Simulation summary

| formula | space group | system | theory | remark | result | measured |
|---|---|---|---|---|---|---|
| α-TeVO₄ | - | +4.5% [100] uniaxial strain | GGA-PBE | - | maximum local spin moment 0.991 μ_B; E_strain 6.214 meV per atom; uniaxial tensile stress (negative in compression) 3.560 GPa | - |
| HfMoN₂ | P3m1 | (0001) biaxial strain, ε = -0.8% | GGA-PBEsol | - | unit-cell edge length a 2.915 Å; length of lattice vector c 17.24 Å; density 11.88 g/cm^3; mean nearest-neighbour (NN) spacing 2.202 Å; shortest Mo–X distance (X in the first shell) 2.181 Å; distance from molybdenum to the furthest atom in its first coordination sphere 2.189 Å | - |
| HfWNbN₃ | Imm2 | - | GGA-PBEsol | - | ΔH_f -1.1 eV atom⁻¹ | - |
| LaBiAl₂O₆ | P4/nbm | - | DFT-LDA | - | calculated E_g 3.0 eV | - |
| cubic barium lead oxide | - | - | GGA-PBE | - | longitudinal sound velocity v_l (polycrystalline) 4.784 km s⁻¹; shear sound speed (polycrystalline) 2.875 km s⁻¹; elastic Debye temperature θ_D 368.2 K | BaPbO3 (phase not stated): Debye temperature = 166 K (oxygen-deficient, n-type) |
| LaSb₅O₁₂ | R3̄m | (0001) biaxial strain, ε = +1.2% | GGA-PBEsol | - | (0001) out-of-plane strain -0.782 % | - |
| Fe₃Cu₅ | P4mm | - | EAM (force field) | - | lowest zone-center optical phonon frequency (negative if imaginary) 118.7 cm-1 | - |
| MgHg₃ZnTe₅ | Imm2 | (100) biaxial strain, ε = -1.5% | GGA-PBEsol | - | cell volume per atom 32 Å3/atom | - |
| Mo₃VS₇Se | Cm | +2.25% [001]/[010] shear strain | PBE+D3(BJ) | doubtful | density of states within about 0.4 eV of the Fermi energy 0.257 states/eV per atom | - |
| B3N2P | Amm2 | - | r²SCAN+rVV10 | doubtful | directionally averaged hole effective mass (harmonic mean) 0.469 m0 | - |
| gallium monoselenide (GaSe) | I4/mcm | -2.4% [110] uniaxial strain | r²SCAN | - | calculated direct gap E_g,dir 0.251 eV | unstrained GaSe (phase not stated): smallest direct gap = 2.11 eV (77 K, at zone centre, electroreflectance) |
| Hf3ZrO8 | P-4m2 | - | r²SCAN+rVV10 | - | CBM effective mass 1.04 m0 | - |